Simulation summary

Q: What does a dielectric-dependent hybrid + spin-orbit coupling give for AgNbO3/CaSnO3 on KTa0.25Nb0.75O3(001)?
A: The valence band lineup (AgNbO$_3$ measured from CaSnO$_3$) is 1.51 eV, the calculated bandgap of AgNbO$_3$ is 2.24 eV and the calculated bandgap of CaSnO$_3$ is 4.80 eV.